First-principles data

AlN in P6_3mc, substitutional Ti on the Al site at a pure-screw threading dislocation (b = c), [0001] Burgers vector, [0001] line, energetically preferred core among those found, defect–defect distance along the line 10.0 Å by r²SCAN -> nearest-neighbour distance of Ti in the bulk, charge state +1 1.91 Å, Lowdin charge of Ti, bulk defect in charge state +1 1.33 e